{"compound": "atomic F on the Si/Ti-terminated Ti5Si3(0001) surface", "system": "the most weakly bound atom of an adsorbed layer of 4.2 F atoms/nm² (2 per cell), with the others left on the surface, most stable site", "method": "rev-vdW-DF2", "height of F above the clean surface's top atoms [Å]": 2.02, "distance from F to the nearest Ti [Å]": 1.80, "distance from F to the nearest other F of the layer [Å]": 2.70, "Bader charge of F [e]": -0.62}
{"compound": "transition state for F diffusion into the stepped Ir(211) surface", "system": "F adlayer at 9.6 atoms nm⁻², 7 per cell, its weakest-bound atom between the most stable site no deeper than 2.15 Å and the most stable site 2.15–4.3 Å deep, other adatoms left on the surface", "method": "rev-vdW-DF2", "remark": "the saddle leads to a state with a displaced host atom", "height of F above the clean surface's top atoms [Å]": -3.27, "distance from F to the nearest Ir [Å]": 2.06, "distance from F to the nearest other F of the layer [Å]": 4.92, "Bader charge of F [e]": -0.63}
{"compound": "subsurface interstitial F under the Si-terminated hexagonal MoSi2(10-11) surface", "system": "the most weakly bound atom of an adsorbed layer of 9.8 F atoms/nm² (7 per cell), with the others left on the surface, most stable site 2.15 to 4.3 Å deep", "method": "rev-vdW-DF2", "remark": "metastable, as a structure with a displaced host atom lies lower", "height of F above the clean surface's top atoms [Å]": -3.11, "distance from F to the nearest Si [Å]": 1.86, "distance from F to the nearest Mo [Å]": 2.11, "distance from F to the nearest other F of the layer [Å]": 5.03, "Bader charge of F [e]": -0.95}